{"formula": "wurtzite aluminum nitride", "case": "As dopant on an Al site, q = +2, n_def = 1 × 10²⁰ cm⁻³, no scattering by free carriers", "xc": "HSE06 (partly with r²SCAN force constants) + T-matrix and Boltzmann transport", "remark": "the same calculation in r2SCAN missed its lab check on dopants that give free carriers; the defect's scattering is probably a little low", "mean phonon-defect scattering rate from the force-constant change alone (2 THz) [ns⁻¹]": 0.046, "mean phonon-defect scattering rate from the force-constant change alone (3 THz) [ns⁻¹]": 0.29, "mean phonon-defect scattering rate from the force-constant change alone (4 THz) [ns⁻¹]": 1.0, "mean phonon-defect scattering rate from the force-constant change alone (6 THz) [ns⁻¹]": 6.8, "mean phonon-defect scattering rate from the force-constant change alone (8 THz) [ns⁻¹]": 35, "mean phonon-defect scattering rate from the force-constant change alone (12 THz) [ns⁻¹]": 42}
{"formula": "(100)-oriented FCC Ir surface with one O atom adsorbed at the same site in every primitive surface cell", "case": "1×1 surface unit cell", "xc": "PBEsol + Boltzmann transport", "remark": "the same calculation in r2SCAN missed its lab check; the layer's order was imposed; the layer has no moiré or disorder to scatter from", "diffuseness 1 - p of electron scattering (share of drift momentum lost, 0 if specular)": 0.181, "added resistivity times thickness per surface of a thick film [μΩ cm nm]": 1.33}
{"formula": "gaseous Si(SiMe3)F2", "case": "name: difluoro(trimethylsilyl)silicon", "xc": "r²SCAN-D4//ωB97X-D3(BJ)", "adiabatic ionization energy [eV]": 6.86}
{"formula": "a-InZnO (In:Zn = 1:1)", "case": "In atom (bonded to 6 O; to 5 O without the defect; 3.01 Å from the defect) at interstitial H (charge +1; as a hydroxyl; nearest metals In at 2.6 Å, Zn at 2.6 Å, In at 2.7 Å, In at 2.9 Å and In at 3.0 Å)", "xc": "r2SCAN", "remark": "not checked against measurements; a learned potential made the glass; includes a lasting rearrangement of the glass; without the cell's charged background, about 0.2 eV higher per unit of positive charge; with the core hole its sign may differ", "initial-state In 1s binding-energy shift (relative to its element's mean in the defect-free film) [eV]": 0.22, "initial-state In 1s binding-energy shift (relative to the same atom without the defect) [eV]": -0.04}
{"formula": "isolated neutral Mg–Rh diatomic system", "case": "lowest-energy state found, classical scattering from the repulsive branch, Mg incident on Rh at rest, as a function of laboratory energy", "xc": "scalar-relativistic r²SCAN", "remark": "not checked against measurements", "nuclear stopping cross section (at 124 eV) [eV Å²]": 134, "nuclear stopping cross section (at 371 eV) [eV Å²]": 241, "nuclear stopping cross section (at 1236 eV) [eV Å²]": 397, "nuclear stopping cross section (at 3709 eV) [eV Å²]": 567}
{"formula": "Ti (titanium)", "sg": "No. 194", "case": "H at a vacancy trap site, equilibrium vacancies, 1 bar H2, compound formation excluded", "xc": "RPBE on rescaled r²SCAN geometries", "remark": "not checked against measurements", "log10 of the solubility in H atoms per host atom (100 °C)": -23.2, "log10 of the solubility in H atoms per host atom (400 °C)": -14.1, "log10 of the solubility in H atoms per host atom (800 °C)": -9.8}
{"formula": "bare Ru(0001)", "case": "reaction Ru(EtCp)2 → C14H17Ru* + H* (by C-H scission; Ru(EtCp)2 = bis(ethylcyclopentadienyl)ruthenium) at a full inhibitor layer of C6H6 (bound by C6H6 → C6H6*; 2.5 per nm²), 1.57 nm² cell, gas at 10 Pa", "xc": "transition-state theory on optB88-vdW//r²SCAN+rVV10", "remark": "not checked against measurements; assumes that the H is carried off; includes a rearrangement of the surface; the inhibitors move aside, over an unknown barrier; with estimated vibrations", "log10 of the net rate per site in s⁻¹, ignoring competing reactions (150 °C)": -6.7, "log10 of the net rate per site in s⁻¹, ignoring competing reactions (250 °C)": -5.7, "log10 of the net rate per site in s⁻¹, ignoring competing reactions (350 °C)": -5.0}
{"formula": "gas-phase dissociative electron attachment e⁻ + BH2(OSiMe3) → BH(OSiMe3) + H⁻", "xc": "CCSD(T)//ωB97X-D3(BJ)", "remark": "not checked against measurements", "thermochemical threshold energy at 0 K [eV]": 3.63}
{"formula": "gaseous [Sr(OEt)2]2", "xc": "PBE0-D3(BJ)", "shortest Sr-O distance (centre to ligand) [Å]": 2.178, "longest Sr-O distance (centre to ligand) [Å]": 2.544, "intrinsic atomic orbital charge on the central Sr [e]": 1.83, "Bader charge on the central Sr [e]": 1.64, "distance between the two central atoms [Å]": 3.189}
{"formula": "gaseous GeCl3(NEt2)", "case": "name: trichloro(diethylamino)germane", "xc": "ωB97M-V//ωB97X-D3(BJ)", "remark": "not checked against measurements; the ion is at best metastable", "adiabatic ionization energy [eV]": 8.24}
{"formula": "InGaZnO4 (IGZO)", "sg": "No. 10", "case": "native O interstitial, Ga and Zn ordered in rows, charge -1, spin 1/2, about Cs symmetry, nucleus: O with 1 Ga at 1.92 Å, 2 Zn at 1.95 to 1.96 Å and 1 O at 2.08 Å, part of the defect and with the most spin", "xc": "r²SCAN on HSE06 geometries", "remark": "this charge is never the stable one; the state is in doubt; in a test radical the isotropic part was over 25% off the all-electron value", "isotropic ¹⁷O hyperfine coupling a [MHz]": -87.5, "axial ¹⁷O hyperfine coupling b (A∥ = a + 2b) [MHz]": -77.8}
{"formula": "beta-Si3N4 (0001) surface, 6.0 NH2/nm² + 6.0 NH/nm²", "case": "reaction N-Ta(NMe2)4* + NH3 → N-Ta(NH2)(NMe2)3* + HNMe2 (co-reactant's ligand exchange; following N-H* + Ta(NMe2)5 → N-Ta(NMe2)4* + HNMe2; the grafted Ta is bonded to one NH of the surface), 1.50 nm² supercell", "xc": "r²SCAN+rVV10", "H-N distance at the transition state (a bond that the reaction forms) [Å]": 1.39, "Ta-N distance at the transition state (a bond that the reaction forms) [Å]": 2.22, "N-H distance at the transition state (a bond that the reaction breaks) [Å]": 1.24, "Ta-N distance at the transition state (a bond that the reaction breaks) [Å]": 2.38, "lower bound on the transition state's imaginary frequency [cm-1]": 1217}
{"formula": "isolated Sn adatom on clean Ta-terminated θ-TaN(0001)", "xc": "rev-vdW-DF2", "remark": "the same calculation in r2SCAN+rVV10 missed its lab check on metal adatoms", "adsorption energy from the free atom (negative if bound) [eV]": -4.514}
{"formula": "a-SiOₓ with x = 1.75 and one extra Al atom", "case": "charge +1, Fermi level at the gap centre, ⟨lowest-energy site⟩ averaged over the simulation cells", "xc": "PBEsol on r²SCAN geometries", "remark": "not checked against measurements; the glass is a bond-switching model", "solution energy (against bulk Al) [eV]": 1.60, "solution energy (against a free Al atom) [eV]": -2.21}
{"formula": "gaseous GeH2(thf)⁺", "case": "doublet, cation of: dihydrido(tetrahydrofuran)germanium", "xc": "ωB97X-D3(BJ)", "Ge-H distance (center to ligand) [Å]": 1.538, "Ge-O distance [Å]": 1.906, "H-Ge-H angle [degrees]": 118, "smallest H-Ge-O angle [degrees]": 99, "largest H-Ge-O angle [degrees]": 100}
{"formula": "MgO", "sg": "Fm-3m", "case": "interstitial H, in its lowest form at each charge", "xc": "r2SCAN", "remark": "not checked against measurements", "isotropic principal value of the elastic dipole (positive if it expands the crystal) (charge -1, Fermi level at the valence band top) [eV]": 11.6}
{"formula": "trifluoroacetylacetone (enol) adsorbed on bare Ge(100), with buckled dimers (p(2×2))", "case": "not dissociated, surface concentration 0.78E14 cm-2", "xc": "RPBE-D3//r²SCAN+rVV10", "remark": "the same calculation in r2SCAN+rVV10 missed its lab check", "adsorption energy (negative if bound) [eV]": -0.90}
{"formula": "bare NiSi(010), in the setting Pnma, whose b is the shortest axis", "case": "intact adsorbed RuO4, coverage 0.89 per nm²", "xc": "r²SCAN on r²SCAN+rVV10 geometries", "remark": "the thin slab distorts; the surface is metastable, as it has a lower form; partly dissociated, with a bond stretched by over 18%; at best metastable, as a reacted form is lower", "work function with the adsorbate [eV]": 5.61}
{"formula": "layered hexagonal GaN co-doped with 33.3 cat% Ca and 16.7 cat% Ta, held flat", "case": "zero external stress, random alloy modelled by one Ga24Ca16Ta8N48 SQS", "xc": "LDA", "remark": "not checked against measurements", "lattice constant a [Å]": 3.642, "lattice constant c [Å]": 4.449}
{"formula": "amorphous 2:3:1 indium-gallium-zinc oxide", "case": "Zn atom (bonded to 4 O; 3.53 Å from the defect) at an O vacancy (charge 0; the missing O was bonded to 1 In and 3 Ga; nearest metals In at 1.8 Å, Ga at 2.0 Å, Ga at 2.3 Å, Ga at 2.3 Å and Zn at 3.5 Å)", "xc": "r2SCAN", "remark": "not checked against measurements; a learned potential made the glass; with the core hole its sign may differ", "initial-state Zn 1s binding-energy shift (relative to its element's mean in the defect-free film) [eV]": 0.24, "initial-state Zn 1s binding-energy shift (relative to the same atom without the defect) [eV]": 0.07}
{"formula": "isolated neutral Mn–Cs diatomic system", "case": "lowest state identified, atoms colliding head-on, vs. initial relative kinetic energy", "xc": "scalar-relativistic r²SCAN", "remark": "not checked against measurements", "distance of closest approach (at 1000 eV) [Å]": 0.620, "distance of closest approach (at 3000 eV) [Å]": 0.4449}
{"formula": "W vacancy on Si-terminated W5Si3-type W5Si3(110)", "case": "non-reconstructed surface", "xc": "PBEsol", "remark": "not checked against measurements; its lowest form is Si vacancy plus Si on W's site; another, rearranged cut of this plane is lower", "effective formation energy (against the bulk, stoichiometric crystal at 300 °C) [eV]": 1.74}
{"formula": "amorphous 4:1:1 indium-gallium-zinc oxide", "case": "O atom (bonded to 3 In at 2.08 to 2.17 Å), pristine structure from quench run 2", "xc": "r2SCAN", "remark": "such values missed their lab check; a learned potential made the glass", "quadrupole coupling C_Q of ¹⁷O [MHz]": 3.33, "field-gradient asymmetry η": 0.69}
{"formula": "the transition state of the gas-phase ligand exchange MoF6 + Al(CH3)2Cl → MoClF5 + Al(CH3)2F", "case": "singlet path, step 2 of 2", "xc": "ωB97X-D3(BJ)", "Mo-F distance (bond that the reaction breaks) [Å]": 3.07, "Mo-F Mayer bond order (bond that the reaction breaks)": 0.09, "Al-Cl distance (bond that the reaction breaks) [Å]": 2.55, "Al-Cl Mayer bond order (bond that the reaction breaks)": 0.27, "Mo-Cl distance (bond that the reaction forms) [Å]": 2.36, "Mo-Cl Mayer bond order (bond that the reaction forms)": 0.91}